DFT results

We ran r2SCAN+rVV10 on AlSbO4 (P-421m) and found that its ΔH_f is -2.4 eV per atom.
We ran r2SCAN on Tc2NiRu (Cmcm) and found that its magnetic moment is 0.0 μB/atom.
When CsRu8Si6As2 (P4/mmm) is calculated with r2SCAN, the density is 7.72 g/cm^3, the E_compound − E_competing phases is 36 meV per atom, the cohesive energy (E_coh) is 5.56 eV per atom and the electronic density of states at the Fermi level N(E_F) is 0.33 per eV per atom.
We ran r2SCAN on LaMnSb2 (P4/nmm) and found that its bulk modulus B_0 is 63 GPa.
When LaCu2Al10 (Fmmm) is calculated with r2SCAN, the density is 4.09 g/cm^3, the E_compound − E_competing phases is 40 meV per atom, the cohesive energy (E_coh) is 3.88 eV per atom and the electronic density of states at the Fermi level N(E_F) is 0.40 per eV per atom.
We ran PBEsol on NbIr (P4/mmm) and found that its magnetic moment is 0.0 μB/atom.
We ran HSE06 on Na2SiTeSe2 (Cmc21) and found that its calculated direct gap E_g^dir is 2.92 eV and its calculated E_g (with SOC) is 2.77 eV.
We ran HSE06 on In4GeTe3S (Pa-3) and found that its calculated band gap is 1.4 eV.
We ran r2SCAN on BaCa2H5F (P4/nmm) and found that its density is 3.05 g/cm^3 and its cohesive energy (E_coh) is 3.30 eV per atom.
When a He interstitial defect (He(i)) in La2ScZr4S10 (C2/m) is calculated with r2SCAN, the E_b of one added He atom is -0.52 eV, the volume change on inserting one He atom is 4.3 Å^3 and the net spin moment change of the simulation cell after inserting one helium atom is 0.00 Bohr magnetons.
We ran r2SCAN on TiO2 (Cmce) and found that its density is 3.72 g/cm^3, its E_compound − E_competing phases is 29 meV per atom and its cohesive energy (E_coh) is 6.75 eV per atom. Experimentally, TiO2 (rutile, P42/mnm) has a density of 4.24 g/cm³ and a cohesive energy of 6.5805 eV per atom (0 K).
We ran r2SCAN on BiScTe3 (R3m) and found that its modulus of elasticity in shear is 16 GPa and its tensile modulus is 39 GPa.
When CuInHfSe3 (Cmcm) is calculated with r2SCAN+rVV10, the bulk modulus B_0 is 43 GPa.
When LiGa2PN4 (I-4) is calculated with r2SCAN, the density is 4.78 g/cm^3, the E_compound − E_competing phases is 63 meV per atom and the cohesive energy (E_coh) is 4.47 eV per atom.
We ran derived from HSE06, and from the study of doping limits (r2SCAN, against HSE06's band edges) on Al3PSe3 (Cmc21) and found that its separation of the n-type and p-type Fermi-level pinning energies is 2.04 eV.
When a neutral Ir vacancy in Ir2Ga (Pmma) is calculated with r2SCAN, the ΔM_tot per vacancy is 0.00 Bohr magnetons.